Formula & Space group & Case & Theory & Remark & Result & observed \\
\hline
magnesium zinc oxide Mg$_{3}$Zn$_{2}$O$_{5}$ & Immm & - & RS-DDH & - & calculated bandgap energy 5.34 eV & - \\
Nb-Mo-Ru compound NbMo$_{2}$Ru & Ama2 & - & r²SCAN & doubtful & resistivity ρ at 300 K 89.6 μΩ cm & - \\
Mg-Ni-Ga compound MgNi$_{2}$Ga & P4/mmm & - & GGA-PBEsol & without LO-TO splitting & maximum zone-center phonon frequency (no LO-TO splitting) 296 cm^-1 & - \\
CuZn2Si & Pmm2 & on the lattice of CuZn2Al & r²SCAN & doubtful & average Fermi velocity 8.713 10⁵ m/s & - \\
YZrCu & P4/nmm & - & r2SCAN+D3(BJ) & - & V/N 22.2 Å³/atom & - \\
Pb5CdSe3Te3 & P3m1 & - & DFT-LDA & - & calculated bandgap energy 0.38 eV & - \\
Mo-Au-Cu compound MoAu$_{2}$Cu & P4mm & - & GGA-PBEsol & - & wavenumber of the lowest-lying optical phonon at the Brillouin zone centre (negative if imaginary) 60.98 cm^-1 & - \\
4H-germanium carbide & - & - & r²SCAN & - & density 5.891 g cm⁻³; mean nearest-neighbor separation 1.977 Å; a-axis lattice constant 3.227 Å; c lattice constant 10.58 Å; mean Ge-site bond distance (CN = 4) 1.979 Å & - \\
molybdenum tungsten oxide MoW$_{3}$O$_{12}$ & Pm & (001) in-plane biaxial strain of +1.6% & HSE & doubtful: two programs disagree under PBEsol & calculated bandgap energy 2.17 eV & - \\
Ti3Cu & P4/mmm & - & PET-OMAD-S (machine-learned potential) & - & G$_{H}$ 35.52 GPa; VRH Young's modulus 96.41 GPa; second-order elastic constant C$_{11}$ 151.2 GPa; second-order elastic constant C$_{12}$ 68.55 GPa; second-order elastic constant C$_{13}$ 110.2 GPa; second-order elastic constant C$_{33}$ 154.2 GPa & - \\
CsRb5Au2Br4 & C2/m & -0.5% biaxial strain in the (001) plane & GGA-PBEsol & without LO-TO splitting & maximum zone-center phonon frequency (no LO-TO splitting) 89 cm^-1 & - \\
silver lead bromide AgPbBr$_{3}$ & Pm & (001) in-plane biaxial strain of -1.2% & GGA-PBEsol & - & direction-averaged optical dielectric constant 4.715; zero-frequency electronic refractive index (directional average) 2.171 & - \\
C1 Ge1 V2 & P6$_{3}$/mmc & - & GGA-PBEsol & - & phonon-limited basal-plane resistivity at room temperature 20.44 μΩ cm; c-axis resistivity due to electron-phonon scattering at room temperature 29.11 μΩ cm; λ$_{e}$-ph 0.442; mean free path of electrons at room temperature 4.922 nm & resistivity = 36 μΩ cm (300 K) \\
Cd1 Hg2 Se2 Te1 & Imm2 & - & PET-OMat-S (machine-learned potential) & - & V/N 32.6 Å³/atom & - \\
Au1 F6 N1 O2 & P2/m & at p = 0.5 GPa & r2SCAN+D3(BJ) & - & wavenumber of the lowest-lying optical phonon at the Brillouin zone centre (negative if imaginary) 47.46 cm^-1 & - \\
LiLa2AuO2Te2 & P-4m2 & -0.75% biaxial strain in the (001) plane & r²SCAN & - & perpendicular strain ε$_{⊥}$ along the (001) normal 0.869 % & - \\